Calculated properties

Compound & System & Method & Remark & Result \\
\hline
magnesium at the coincidence-lattice interface of copper (111) with the titanium-terminated (111) face of TiN & most favourable interstitial site, a single solute atom per 0.66 nm², 4:3 in-plane cell ratio, misoriented by 30°, TiN strained -2.4%/-2.4% & r2SCAN & not checked against measurements; an idealized interface, with no sites tried inside the TiN & segregation energy relative to a substitutional site in bulk Cu (negative = favorable segregation) 1.38 eV \\
In at the Σ5 (001) twist grain boundary in fcc Cu & solute at the most compressed Cu site of the GB, 1 atom per 0.64 nm² & r2SCAN & this method missed its lab check & segregation energy relative to a substitutional site in bulk Cu (negative = favorable segregation) -0.67 eV \\
In-doped Cu(111)/bcc Ta(110) coincidence interface & 0.78 nm² of interface per solute atom, supercell with 14:10 surface cells, rotation angle 10.2°, in-plane strains in Ta of 3.1% and -2.7% & r2SCAN & not checked against measurements; an idealized interface, with no sites tried inside the Ta & E$_{seg}$ at the most favorable segregation site, relative to a substitutional site in bulk Cu (negative if bound) -0.31 eV \\
interfacial Sn in the Cu(111)/Ta-TaN(0001) coincidence interface (Ta-terminated TaN, WC structure type) & 0.66 nm² of interface per solute atom, surface cell ratio 4:3, relative rotation 30°, residual TaN strain -0.6% / -0.6% & r2SCAN & not checked against measurements; an idealized interface, with no sites tried inside the TaN & E$_{seg}$ at the most favorable segregation site, relative to a substitutional site in bulk Cu (negative if bound) -0.10 eV \\